Simulation summary

At the rev-vdW-DF2 level, Sn2SeS in Pm (3 + 3 superlattice) shows an average electron effective mass of 0.30 m_e.
According to r²SCAN, Ga2SSe2 in I41md, No. 109 has an average electron effective mass of 0.24 m_e.
At the MGGAC level, Si2Ge2N4SO in Cm, No. 8 (periodic 2/2 multilayer) shows an average electron effective mass of 0.41 m_e.
According to optB86b-vdW, ordered ZnS0.5Te0.25Se0.25 in I-4, No. 82 (periodic 1/1 multilayer) has an average electron effective mass of 0.12 m_e.
At the PBEsol level, CsKNbVN4 in F-43m, No. 216 (periodic 1/1 multilayer) shows an average electron effective mass of 0.29 m_e.
According to PBEsol, CaMgSn2O6 in Amm2 (1 + 1 superlattice) has an average electron effective mass of 0.27 m_e.
According to TASK, ordered ReSTe0.5Se0.5 in P-4m2, No. 115 (periodic 2/2 multilayer) has an average electron effective mass of 0.41 m_e.
At the PBEsol level, CaMgZn2O2S2 in P3m1 (1 + 1 superlattice) shows an average electron effective mass of 0.27 m_e.
According to TASK, Cd2Mg4S2Te3Se in Cm, No. 8 has an average electron effective mass of 0.24 m_e.
According to SCAN+rVV10, rutile SnO2 in P42/mnm, No. 136 has an average electron effective mass of 0.21 m_e. In the lab, it shows an electron mass of 0.3 m_e (density-of-states).
At the r²SCAN level, wurtzite GaP in P63mc, No. 186 (remark: doubtful) shows an average electron effective mass of 0.19 m_e. As measured, GaP (F-43m) has an electron mass of 0.35 m_e (298 K).
At the PBEsol level, LaCN2Br in P21/m, No. 11 (remark: doubtful) shows an average electron effective mass of 1.74 m_e.
At the HSE06 level, K2BiSbS2Te2 in Pm, No. 6 (periodic 1/1 multilayer) shows an average electron effective mass of 0.20 m_e.
According to PBEsol+D3, Rb2CuAuC4 in P4/mmm, No. 123 (periodic 1/1 multilayer) has an average electron effective mass of 0.42 m_e.
According to LDA, ordered BiSeI0.5Cl0.5 in P3m1, No. 156 (periodic 1/1 multilayer) has an average electron effective mass of 0.37 m_e.
According to vdW-DF2, Rh2BiSbS2 in P21, No. 4 (periodic 4/4 multilayer) (remark: doubtful) has an average electron effective mass of 1.77 m_e.